[ωB97M-V/SMD//B3LYP-D4] aqueous-phase reaction of F⁻ with SiH2(OH)-SiH2SiH3 (Si cluster model) that breaks the Si-Si bond, microsolvated by 3 extra waters, 1 mol/L etchant, associative route (remark: this method missed its lab check): Gibbs energy of the reactant complex relative to the separated reactants (25 °C) = 19.7 kJ/mol, Gibbs energy of the first transition state relative to the separated reactants (Si-F forms, 25 °C) = 45.1 kJ/mol, Gibbs energy of the first intermediate relative to the separated reactants (adduct, 25 °C) = 31.4 kJ/mol, Gibbs energy of the second transition state relative to the separated reactants (Si-Si breaks, 25 °C) = 45.2 kJ/mol, Gibbs energy of the second intermediate relative to the separated reactants (with the bond broken and a new group on the center, 25 °C) = 30.5 kJ/mol, Gibbs energy of the third transition state relative to the separated reactants (H transfer, 25 °C) = 31.6 kJ/mol
[transition-state theory on rev-vdW-DF2//r2SCAN+rVV10] a-Al2O3 (7.2 OH/nm²), reaction O-[C3H9Si]* + MoCl5 → O-MoCl4* + [C3H9Si]Cl at a full inhibitor layer of (dimethylamino)trimethylsilane (bound by SiMe3(NMe2) + H* → SiC3H9* + C2H7N; 2.7 per nm²), less one molecule per cell,, cell footprint 1.11 nm², gas pressure set to 10 Pa (remark: not checked against measurements; one patch of a glass that a learned potential made; the slab has a lower form; with estimated vibrations): log10 of the rate constant of the reaction from the adsorbed state in s⁻¹ (400 °C) = 1.6
[r2SCAN-D4//ωB97X-D3(BJ)] gaseous HfCl3(NiPr2), name: trichloro(diisopropylamido)hafnium (remark: not checked against measurements): vertical ionization energy = 8.41 eV, adiabatic ionization energy = 8.01 eV, adiabatic electron affinity = 0.63 eV, anion vertical detachment energy = 1.61 eV
[transition-state theory on r2SCAN+rVV10] bare C54-TiSi2(001), HfCl4 adsorbed on a full inhibitor layer of trimethoxy(propyl)silane (bound by Si(nPr)(OMe)3 → SiC5H13O2* + CH3O*; 1.3 per nm²), 1.57 nm² cell, gas at 10 Pa (remark: not checked against measurements; the slab has a lower form; with estimated vibrations): log10 of the equilibrium fractional coverage by the intact molecule, ignoring reactions (250 °C) = -1.6
[ωB97M-V/SMD//B3LYP-D4 with 12 explicit outer waters] [Zr(C3H2O4)(OH)3(H2O)]⁻ in aqueous solution, octahedral, singlet, ligand bound by 2 carboxyl O; ligand, in any protonation state: malonate: total intrinsic atomic orbital charge on the outer waters = -0.14 e
[r2SCAN+rVV10//rev-vdW-DF2] the reaction Co(CH2CHCH2)(CO)3* → Co(CH2CHCH2)(CO)2* + CO* on Co/Si-terminated CoSi(100) (remark: this method puts whole depositions too far uphill; the energy of spin polarization is rev-vdW-DF2's; the slab's lower magnetic state isn't used): reaction energy (each species adsorbed separately) = -1.96 eV
[DD-RSH-CAM] rhombohedral germanium telluride, platinum substitutional on germanium (remark: this charge state isn't settled): distance from the Pt atom to its nearest neighbour, Te (charge 0) = 2.68 Å, displacement of the Pt atom from the lattice site (charge 0) = 0.17 Å, distance from the Pt atom to its nearest neighbour, Ge (charge -2) = 2.61 Å, displacement of the Pt atom from the lattice site (charge -2) = 2.08 Å
[HSE06//r2SCAN+rVV10] H-adsorbed Si(100) (θ = 5.1 H/nm², clean starting surface: p(2×2), buckled dimers), 1.18 nm² surface cell (remark: r2SCAN+rVV10 missed its lab check on level shifts): shift of the vacuum level from the unmodified surface (against the potential deep in the slab) = -0.30 eV
[scalar-relativistic r2SCAN] isolated neutral Sb–Sb atom pair, putative electronic ground state: highest occupied orbital energy (0.8 Å apart) = -3.13 eV, highest occupied orbital energy (0.9 Å apart) = -2.57 eV, highest occupied orbital energy (1 Å apart) = -2.82 eV, highest occupied orbital energy (1.1 Å apart) = -3.28 eV, highest occupied orbital energy (1.2 Å apart) = -3.73 eV, highest occupied orbital energy (1.3 Å apart) = -4.10 eV
[r2SCAN] InGaZnO4 (IGZO) [P2/m], gallium vacancy, Ga/Zn row ordering, q = -3 (remark: such values missed their lab check, which had only other elements): initial-state Zn 2p binding-energy shift from the perfect crystal (mean over 2 atoms 3.0 Å from the defect's centre) = -1.33 eV, initial-state Ga 2p binding-energy shift from the perfect crystal (one atom 3.0 Å from the defect's centre) = -1.42 eV, initial-state Zn 2p binding-energy shift from the perfect crystal (mean over 4 atoms 3.3 Å from the defect's centre) = -1.12 eV, initial-state Ga 2p binding-energy shift from the perfect crystal (mean over 2 atoms 3.3 Å from the defect's centre) = -1.19 eV, initial-state In 3d binding-energy shift from the perfect crystal (mean over 2 atoms 3.6 Å from the defect's centre) = -0.96 eV
[B3LYP-D4/C-PCM with no outer waters] triply charged cation [Mn(NH3)4(H2O)2]³⁺ in water, octahedral, S = 2: O-H bond length of the most positive H = 0.971 Å, zero-point energy = 537.0 kJ/mol, coordination number of Mn = 6
[HSE06 ΔSCF] SiO2 on 4H-SiC(11-20), Si atom (bonded to 3 O at 1.60 to 1.85 Å and 1 C at 1.82 Å; 2.7 Å from the defect's centre; 0.6 Å into the amorphous SiO2 from the interface) at an O vacancy (charge +1; spin moment 1 μB; 0.6 Å into the amorphous SiO2 from the interface) in a stack (remark: atoms' shifts narrowly missed their lab check; one small model of the interface; the mean of any spin-split line; the frozen core made Si's shifts 12% too large in test molecules; includes this model's interface dipole): core-level Si 2p binding-energy shift (relative to the mean line inside the 4H-SiC without the defect) = 2.95 eV
[r2SCAN] amorphous In-Ga-Zn oxide (In:Ga:Zn = 2:1:1), Ga atom (bonded to 4 O; 2.81 Å from the defect) at interstitial H (charge +1; as a hydroxyl; nearest metals Ga at 2.3 Å, In at 2.4 Å, Ga at 2.5 Å, Ga at 2.8 Å and In at 3.0 Å) (remark: not checked against measurements; a learned potential made the glass; without the cell's charged background, about 0.2 eV higher per unit of positive charge; with the core hole its sign may differ): initial-state Ga 1s binding-energy shift (relative to its element's mean in the defect-free film) = 0.12 eV, initial-state Ga 1s binding-energy shift (relative to the same atom without the defect) = 0.20 eV
[r2SCAN+rVV10//rev-vdW-DF2] the reaction Mo(HN(CH3)2)(N(CH3)2)N* → Mo(N(CH3)2)N* + HN(CH3)2* on Mo/N-terminated β-Mo2N(001) (remark: the same calculation in rev-vdW-DF2 missed its lab check): activation barrier from the adsorbed reactant = 1.06 eV
[ωB97X-D3(BJ)] post-reaction complex for the gas-phase silyl transfer Al(C2H5)3 + Si2H6 → Al(C2H5)2(SiH3) + SiH3CH2CH3, spin multiplicity 1: Al-C distance (bond that the reaction breaks) = 3.82 Å, Al-C Mayer bond order (bond that the reaction breaks) = 0.00, Si-Si distance (bond that the reaction breaks) = 3.61 Å, Si-Si Mayer bond order (bond that the reaction breaks) = 0.03, Al-Si distance (bond that the reaction forms) = 2.46 Å, Al-Si Mayer bond order (bond that the reaction forms) = 0.89
[r2SCAN] amorphous Ga2O3, O atom (bonded to 3 Ga; 3.07 Å from the defect) at interstitial H (charge -1; as a hydroxyl; nearest metals Ga at 2.5 Å, Ga at 2.6 Å, Ga at 2.6 Å, Ga at 2.7 Å and Ga at 3.0 Å) (remark: not checked against measurements; a learned potential made the glass; metals trap two of the electrons, and in HSE06 such forms are almost never as stable as charge +1; without the cell's charged background, about 0.2 eV higher per unit of positive charge; with the core hole its sign may differ): initial-state O 1s binding-energy shift (relative to its element's mean in the defect-free film) = 0.09 eV, initial-state O 1s binding-energy shift (relative to the same atom without the defect) = -0.13 eV
[B2GP-PLYP-D3(BJ)//ωB97X-D3(BJ)] gas-phase DEA reaction IrCl2Br + e⁻ → IrCl2⁻ + Br (remark: not checked against measurements): thermochemical threshold energy at 0 K = -0.96 eV
[HSE06] ferroelectric strontium bismuth tantalate, indium substitutional on strontium (remark: this method missed its lab check): highest stable charge = 1 e, lowest stable charge = -1 e
[transition-state theory on optB88-vdW//r2SCAN+rVV10] a-SiO2 (4.1 OH/nm²), reaction [CHO2]* + Ru(EtCp)2 → EtCp* + [CHO2]Ru(EtCp) (Ru(EtCp)2 = bis(ethylcyclopentadienyl)ruthenium) at a full inhibitor layer of HCOOH (bound by HCOOH + OH* → CHO2* + H2O; 4.1 per nm²), cell footprint 1.45 nm², gas pressure set to 10 Pa (remark: not checked against measurements; one patch of a glass that a learned potential made; the slab has a lower form; with estimated vibrations): Arrhenius activation energy of desorption of the gaseous product (250 °C) = 1.19 eV, log10 of the rate constant of desorption of the gaseous product in s⁻¹ (250 °C) = 7.5
[r2SCAN] D022-TiGa3 (remark: not checked against measurements): product ρλ of resistivity and mean free path (constant mean free path, along a) = 14.0 ×10⁻¹⁶ Ω m², product ρλ of resistivity and mean free path (constant mean free path, along c) = 15.1 ×10⁻¹⁶ Ω m², product ρλ of resistivity and mean free path (constant mean free path, averaged over directions) = 14.3 ×10⁻¹⁶ Ω m²
[ωB97M-V//ωB97X-D3(BJ)] the gas-phase dissociation CF3CF=CH2⁻ → CF3CCH2⁻ + F, parent molecule: 2,3,3,3-tetrafluoropropene (remark: not checked against measurements; the ion is at best metastable): dissociation energy at 0 K = 2.97 eV
[B2GP-PLYP-D3(BJ)//ωB97X-D3(BJ)] gas-phase reaction e + ScOF → ScF + O⁺ + 2e (remark: not checked against measurements): thermochemical threshold energy at 0 K = 20.42 eV
[a collision-limit estimate on ωB97M-V//PBE0-D3(BJ)] gas-phase reaction Ti(C5Me5)(NEt2)3 → Ti(C5Me5)(NEt2)2 + NEt2 (remark: not checked against measurements): log10 of an upper bound on the high-pressure rate constant in s⁻¹ (200 °C) = -2.6, log10 of an upper bound on the high-pressure rate constant in s⁻¹ (300 °C) = 1.7, log10 of an upper bound on the high-pressure rate constant in s⁻¹ (400 °C) = 4.6
[r2SCAN] rutile germania, diffusion of interstitial ruthenium, path: the lowest for long-range travel along one line, charge +2 (remark: not checked against measurements): migration barrier = 2.61 eV